Calculated properties

According to r2SCAN+SOC, the (10-10) surface of Ti3W3Al2 [R32] (10.2 Å film) (remark: doubtful: it includes the strain energy of another functional's geometry) has a surface energy of 2.39 J/m². According to r2SCAN, Pt₂AuZn₆ [C2/m] has a volume of 14.4 Å³ per atom. According to r2SCAN, a lead-for-gallium substitution in Ta₂Fe₃Ga [P6₃/mmc] (1 in 6) has a substitution energy of 2.80 eV. At the r2SCAN level, a germanium-for-phosphorus substitution (next to 2 Al and 2 Ga) in GaAl₃P₂Sb₂ [Cm] (1 in 12) (remark: doubtful) shows a substitution energy of 1.50 eV. At the r2SCAN+D3(BJ) level, an antimony-for-tellurium substitution (site 5 of 5) in Zr₄SnSe₅Te₅ [P3m1] (1 in 15) shows a density of states within about 0.4 eV of the Fermi level of 0.246 states/eV per atom. At the PBEsol level, the (100) surface of MnAuZn₂ [I4̄m2] (4.0 Å film) shows a surface energy of 1.40 J/m². At the r2SCAN+rVV10+SOC level, an antimony-for-tin substitution in SrSnGeO₅ [C2/c] (1 in 4) shows a substitution energy of 2.32 eV. At the PBEsol level, neutral titanium on the lanthanum site in sodium lanthanum titanate [R3] (40-atom cell, from the pure elements) (remark: doubtful) shows a defect formation energy of 3.20 eV. At the HSE06+D3(BJ) level, BeSe₈ [P1] (middle pair) shows a calculated widest gap near the Fermi level of 0.931 eV and a calculated gap between filled and empty levels of 0.931 eV. At the HSE06 level, SrTlO2Br [P21/m] shows a volume of 25.0 Å³ per atom. At the PBEsol level, W3Al4 [I4/mmm] shows a density of states within about 0.4 eV of the Fermi level of 0.646 states/eV per atom. At the r2SCAN level, the (10-10) surface of In5Sn [R32] (4.9 Å film) (remark: doubtful: it includes the strain energy of another functional's geometry) shows a surface energy of 0.34 J/m². At the HSE06 level, a neutral tin vacancy in La₃SnSb₂ [Immm] (30-atom cell) shows a density of states within about 0.4 eV of the Fermi level of 0.355 states/eV per atom. At the r2SCAN level, a neutral francium vacancy in FrBe₂BO₃F₂ [R32] (36-atom cell) shows a mean outward shift of the defect site's first shell of neighbours of 0.064 Å and a largest shift of a host atom of 0.068 Å. At the CHGNet 0.3.0 (machine-learned potential) level, Zn2CdO3 [Cmc21] shows a shear modulus (Hill average) of 27.31 GPa, a Young's modulus (Hill average) of 75.74 GPa, an energy of mixing from ZnO and CdO in the P63mc structure of 2.738 meV/atom, a Poisson's ratio (Hill average) of 0.387, a longitudinal speed of sound in a polycrystal of 5.022 km/s and a transverse speed of sound in a polycrystal of 2.160 km/s. According to HSE06, an iron-for-zinc substitution in cubic zinc nitride (1 in 24) has a calculated widest gap near the Fermi level of 0.871 eV, a calculated gap between filled and empty levels of 0.871 eV, a net spin moment of the cell of 4 μB and a largest spin moment on one atom of 3.314 μB. Measurements on Zn3N2 (anti-bixbyite, Ia-3) find an optical gap of 1.49 eV (direct; sputtered polycrystalline film with about 5 at.% oxygen, Tauc plot).